DFT results

Formula & Theory & Remark & Result \\
\hline
tetragonal PrOI(001) covered by orthorhombic TiGe$_{2}$(111) & r2SCAN+rVV10 & this method failed a lab check: work of separation & work of separation per unit area 0.26 J/m2 \\
rhombohedral Ba$_{3}$W$_{2}$O$_{9}$(01$\bar{1}$2) covered by rock-salt LiI(110) & r2SCAN+rVV10 & - & work of separation per unit area 0.73 J/m2; shortest film–substrate distance 1.86 Å; interfacial dipole energy 0.86 eV \\
tetragonal Mn$_{3}$Ga(001) covered by cubic HoTl(100) & r2SCAN+rVV10 & - & work of separation per unit area 2.72 J/m2; shortest film–substrate distance 3.05 Å; contact potential across the interface -0.82 eV \\
Fdd2 Y3Ge5(011) on I-42d MgGeAs2(100) & r2SCAN+rVV10 & this method failed a lab check: work of separation & work of separation per unit area 1.58 J/m2 \\
cubic HfO$_{2}$(111) covered by trigonal Tm$_{2}$O$_{2}$S(0001) & r2SCAN+rVV10 & - & work of separation per unit area 2.35 J/m2; shortest film–substrate distance 2.22 Å; interfacial dipole energy -1.01 eV \\
Fm-3m Na2S(111) on Pnma Sb2Se3(100) & r2SCAN+rVV10 & - & work of separation per unit area 0.23 J/m2; shortest film–substrate distance 2.96 Å; interfacial dipole energy -0.71 eV \\
cubic BaSe(100) covered by cubic MgSe(100) & r2SCAN+rVV10 & - & work of separation per unit area 0.43 J/m2; shortest film–substrate distance 2.65 Å; interfacial dipole energy 0.91 eV \\
cubic SiGe(110) covered by TiSi$_{2}$(021) [Cmcm] & r2SCAN+rVV10 & this method failed a lab check: work of separation & work of separation per unit area 2.02 J/m2 \\